| compound | case | theory | remark | result |
|---|---|---|---|---|
| Ru(0001), with a quarter layer of O in hcp hollows (2×2) | C atom (in C9H9O3Ru; bonded to 2 H, C and Ru; C-C 1.43 Å, C-Ru 2.23 Å) of the adsorbed product of the step Ru(dmbd)(CO)3 → C9H9O3Ru* + H* (Ru(dmbd)(CO)3 dissociates at a C-H bond of one of the diene's methyls; dmbd = 2,3-dimethylbutadiene), coverage 0.99 per nm² | RPBE ΔSCF on r²SCAN+rVV10 geometries | its lab check passed, but had no case like this; the product may have lower forms | C 1s core-level binding energy (CLBE, Fermi-level reference, aligned to one measured peak) 283.41 eV |
| amorphous SiO2 with a surface OH density of 4.1 nm⁻² | C atom (in a molecule with no bond to the surface; bonded to 3 H and S) of intact adsorbed MeSO3H, surface coverage 0.69 nm⁻² | r²SCAN ΔSCF on r²SCAN+rVV10 geometries | its lab check passed, but had no case like this; one small patch, and a learned potential made the glass; the surface is metastable, as it has a lower form | C 1s XPS peak position on a binding-energy scale zeroed at the adsorbate-free surface's vacuum level and calibrated with one measured line 290.91 eV |
| pristine p(2×2)-reconstructed Si(100) with buckled dimers | C atom (bonded to 3 H and C; C-C 1.53 Å; one of 2 alike) of intact adsorbed GaEt3, surface coverage 0.85 nm⁻² | PBEsol ΔSCF on r²SCAN+rVV10 geometries | its lab check passed, but had no case like this; at best metastable, as a reacted form is lower | C 1s XPS peak position on a binding-energy scale zeroed at the adsorbate-free surface's vacuum level and calibrated with one measured line 288.90 eV |
| 0.5 ML O(3-fold hollow)/Mo(110)-(2×1) | C atom (bonded to H and 2 C; one of 4 alike) of intact adsorbed benzotriazole, surface coverage 0.89 nm⁻² | r²SCAN ΔSCF on r²SCAN+rVV10 geometries | its lab check passed, but had no case like this | C 1s core-level binding energy (CLBE, Fermi-level reference, aligned to one measured peak) 284.25 eV |
| hydroxyl-covered monoclinic HfO2(-111) with OH densities of 2.3 nm⁻² (terminal) and 2.3 nm⁻² (bridging) | C atom (in C2H6HfN; bonded to 3 H and N; one of 2 alike) of the adsorbed product of the step O-H* + (O)2Hf(NMe2)2* → (O)3Hf(NMe2)* + HNMe2 (earlier: Hf(NMe2)4 binds at O-H and loses NMe2 as HNMe2, then the grafted group loses NMe2 as HNMe2 to another O-H), surface coverage 0.76 nm⁻² | HSE06 ΔSCF on r²SCAN+rVV10 geometries | its lab check passed, but had no case like this; the product may have lower forms | C 1s XPS peak position on a binding-energy scale zeroed at the adsorbate-free surface's vacuum level and calibrated with one measured line 290.50 eV |